According to ωB97M-V/SMD//B3LYP-D4, Ge-F bond breaking in Ge(OH)3-F (etch species: OH⁻, solvent: water) (3 extra explicit H2O, [etchant] = 1 M, associative alternative to the lowest pathway found) (remark: this method missed its lab check) has a Gibbs energy barrier at 25 °C (largest rise from the reactants or any minimum reached first) of 25.7 kJ/mol.